Simulation summary

compound; space group; theory; heat of formation [eV per atom]
CsSrAlSe₃; Cmcm, orthorhombic; r2SCAN+rVV10; -1.64
TlAgZn₂Cl₆; C2/c, monoclinic; r2SCAN+rVV10; -1.20